Formula & Space group & Theory & Result \\
\hline
Mg3NiPd2In3 & P-62m & DFT (r2SCAN) & 3d-projected electron count per Ni site in the occupied bands 9.0; centroid of the occupied Ni 3d PDOS (E$_{F}$ = 0) -1.72 eV; 4d-projected electron count per Pd site in the occupied bands 9.5; centroid of the occupied Pd 4d PDOS (E$_{F}$ = 0) -3.08 eV; 5s-projected electron count per In site in the occupied bands 1.4; centroid of the occupied In 5s PDOS (E$_{F}$ = 0) -5.78 eV \\
AuNb$_{2}$Zr$_{2}$ & I4/mmm, no. 139 & DFT (r2SCAN) & 4d-projected electron count per Zr site in the occupied bands 3.0; centroid of the occupied Zr 4d PDOS (E$_{F}$ = 0) -1.84 eV; 4d-projected electron count per Nb site in the occupied bands 4.3; centroid of the occupied Nb 4d PDOS (E$_{F}$ = 0) -1.57 eV; 5d-projected electron count per Au site in the occupied bands 9.5; centroid of the occupied Au 5d PDOS (E$_{F}$ = 0) -5.42 eV \\
Y5Co2B6 & R-3m & DFT (r2SCAN) & 4d-projected electron count per Y site in the occupied bands 2.1; centroid of the occupied Y 4d PDOS (E$_{F}$ = 0) -1.80 eV; 3d-projected electron count per Co site in the occupied bands 7.8; centroid of the occupied Co 3d PDOS (E$_{F}$ = 0) -2.02 eV; 2p-projected electron count per B site in the occupied bands 2.5; centroid of the occupied B 2p PDOS (E$_{F}$ = 0) -4.62 eV \\
ThFr$_{2}$F$_{7}$ & C2/c, no. 15 & DFT (r2SCAN) & 6d-projected electron count per Th site in the occupied bands 1.1; occupied Th 6d band centre relative to the VBM -2.25 eV; 5f-projected electron count per Th site in the occupied bands 0.5; occupied Th 5f band centre relative to the VBM -1.32 eV; 2p-projected electron count per F site in the occupied bands 5.5; occupied F 2p band centre relative to the VBM -1.28 eV \\
Ga$_{3}$Zn$_{4}$Ba$_{2}$Si & P$\bar{4}$m2, no. 115 & DFT (r2SCAN) & 4p-projected electron count per Ga site in the occupied bands 3.1; centroid of the occupied Ga 4p PDOS (E$_{F}$ = 0) -2.16 eV; 3p-projected electron count per Si site in the occupied bands 3.5; centroid of the occupied Si 3p PDOS (E$_{F}$ = 0) -2.61 eV \\
CrSe$_{3}$ & P2$_{1}$/c, no. 14 & r2SCAN+rVV10 & 3d-projected electron count per Cr site in the occupied bands 4.8; occupied Cr 3d band centre relative to the VBM -1.96 eV; 4p-projected electron count per Se site in the occupied bands 4.3; occupied Se 4p band centre relative to the VBM -2.95 eV \\
RhF$_{3}$ & Fd$\bar{3}$m, no. 227 & DFT (r2SCAN) & 4d-projected electron count per Rh site in the occupied bands 7.0; occupied Rh 4d band centre relative to the VBM -2.30 eV; 2p-projected electron count per F site in the occupied bands 5.5; occupied F 2p band centre relative to the VBM -4.99 eV \\
Au$_{9}$Pd$_{2}$La$_{3}$ & Immm, no. 71 & DFT (r2SCAN) & 5d-projected electron count per La site in the occupied bands 2.1; centroid of the occupied La 5d PDOS (E$_{F}$ = 0) -3.18 eV; 4f-projected electron count per La site in the occupied bands 0.2; centroid of the occupied La 4f PDOS (E$_{F}$ = 0) -2.59 eV; 4d-projected electron count per Pd site in the occupied bands 9.4; centroid of the occupied Pd 4d PDOS (E$_{F}$ = 0) -2.72 eV \\
Ag4Au7Ga & P-1 & DFT (r2SCAN) & 4d-projected electron count per Ag site in the occupied bands 9.9; centroid of the occupied Ag 4d PDOS (E$_{F}$ = 0) -4.48 eV; 5d-projected electron count per Au site in the occupied bands 9.7; centroid of the occupied Au 5d PDOS (E$_{F}$ = 0) -4.41 eV; 4s-projected electron count per Ga site in the occupied bands 1.5; centroid of the occupied Ga 4s PDOS (E$_{F}$ = 0) -6.28 eV \\
Ni$_{4}$Fe$_{3}$ & Immm, no. 71 & DFT (r2SCAN) & 3d-projected electron count per Fe site in the occupied bands 6.7; centroid of the occupied Fe 3d PDOS (E$_{F}$ = 0) -3.17 eV; 3d-projected electron count per Ni site in the occupied bands 8.8; centroid of the occupied Ni 3d PDOS (E$_{F}$ = 0) -2.36 eV \\
ZnPt$_{2}$Ce & P6$_{3}$/mmc, no. 194 & DFT (r2SCAN) & 5d-projected electron count per Ce site in the occupied bands 2.4; centroid of the occupied Ce 5d PDOS (E$_{F}$ = 0) -2.90 eV; 4f-projected electron count per Ce site in the occupied bands 1.1; centroid of the occupied Ce 4f PDOS (E$_{F}$ = 0) -0.64 eV; 5d-projected electron count per Pt site in the occupied bands 9.1; centroid of the occupied Pt 5d PDOS (E$_{F}$ = 0) -3.22 eV \\
Ni$_{10}$YCa & Pmmm, no. 47 & DFT (r2SCAN) & 4d-projected electron count per Y site in the occupied bands 2.3; centroid of the occupied Y 4d PDOS (E$_{F}$ = 0) -2.84 eV; 3d-projected electron count per Ni site in the occupied bands 8.9; centroid of the occupied Ni 3d PDOS (E$_{F}$ = 0) -1.93 eV \\
LiAl2(OH)6Br & P63/mcm & r2SCAN+rVV10 & 3p-projected electron count per Al site in the occupied bands 0.7; occupied Al 3p band centre relative to the VBM -4.54 eV; 2p-projected electron count per O site in the occupied bands 5.1; occupied O 2p band centre relative to the VBM -3.36 eV; 1s-projected electron count per H site in the occupied bands 0.3; occupied H 1s band centre relative to the VBM -6.18 eV \\
PdIrRhNi & P4mm, no. 99 & DFT (r2SCAN) & 3d-projected electron count per Ni site in the occupied bands 8.7; centroid of the occupied Ni 3d PDOS (E$_{F}$ = 0) -1.98 eV; 4d-projected electron count per Rh site in the occupied bands 8.2; centroid of the occupied Rh 4d PDOS (E$_{F}$ = 0) -3.00 eV; 5d-projected electron count per Ir site in the occupied bands 7.8; centroid of the occupied Ir 5d PDOS (E$_{F}$ = 0) -3.85 eV \\
Rh$_{4}$Fe$_{3}$Cr$_{2}$ & C2/m, no. 12 & DFT (r2SCAN) & 3d-projected electron count per Cr site in the occupied bands 4.9; centroid of the occupied Cr 3d PDOS (E$_{F}$ = 0) -2.42 eV; 3d-projected electron count per Fe site in the occupied bands 6.6; centroid of the occupied Fe 3d PDOS (E$_{F}$ = 0) -3.27 eV; 4d-projected electron count per Rh site in the occupied bands 8.3; centroid of the occupied Rh 4d PDOS (E$_{F}$ = 0) -3.05 eV \\
Ag$_{2}$Pd$_{5}$La & I4/mmm, no. 139 & DFT (r2SCAN) & 5d-projected electron count per La site in the occupied bands 2.1; centroid of the occupied La 5d PDOS (E$_{F}$ = 0) -2.91 eV; 4f-projected electron count per La site in the occupied bands 0.3; centroid of the occupied La 4f PDOS (E$_{F}$ = 0) -2.20 eV; 4d-projected electron count per Pd site in the occupied bands 9.4; centroid of the occupied Pd 4d PDOS (E$_{F}$ = 0) -2.35 eV \\